Calculated properties

Crystal; Case; Method; Remark; Average tail tilt angle from the surface normal [degrees]
bare monoclinic ZrO2(-111); ordered monolayer of the thiol C11H24OS (R-SH → RS* + H*, R = 11-hydroxyundecyl, H* on a surface anion), 4.51 molecules per nm², 2 per cell; rev-vdW-DF2; "this kind of calculation missed its lab check; such tilts were far too large; protons moved, so the layer isn't quite the equation's product"; 41.5